Computed values

compound & space group & theory & remark & result \\
\hline
Hf3Si3N8 & R3 & GGA-PBEsol & - & D_calc 7.511 g cm⁻³; average distance from each atom to its closest neighbor 1.811 angstrom; lattice constant a 9.153 angstrom; lattice parameter c 6.689 angstrom; average of the 4 shortest interatomic distances from the Hf site 2.093 angstrom \\
FeMnNi & I4mm & GGA-PBE & not the ground state & D_calc 8.469 g cm⁻³; average distance from each atom to its closest neighbor 2.441 angstrom; lattice constant a 2.441 angstrom; lattice parameter c 11.15 angstrom; average of the 14 shortest interatomic distances from the Mn site 2.640 angstrom \\
CsSnClI2 & P4/mmm & GGA-PBE & - & D_calc 3.993 g cm⁻³; average distance from each atom to its closest neighbor 3.230 angstrom; lattice constant a 6.356 angstrom; lattice parameter c 5.569 angstrom; average of the 6 shortest interatomic distances from the Sn site 3.047 angstrom \\
MgSiAs2 & R-3m & GGA-PBEsol & - & D_calc 4.495 g cm⁻³; average distance from each atom to its closest neighbor 2.598 angstrom; lattice constant a 3.630 angstrom; lattice parameter c 19.64 angstrom; average of the 6 shortest interatomic distances from the As site 2.665 angstrom \\